| Crystal | Symmetry | Method | Bulk modulus [GPa] |
|---|---|---|---|
| InAl5AsSb5 | P3m1 | MACE-MPA-0 (machine-learned potential) | 51 |
| AlW<sub>2</sub>C | P6<sub>3</sub>/mmc | HSE06 hybrid DFT | 231 |
| AlCr<sub>7</sub> | I4/mmm | DFT (PBEsol) | 250 |
| Ru3Cu | Pmm2 | MACE-MPA-0 (machine-learned potential) | 271 |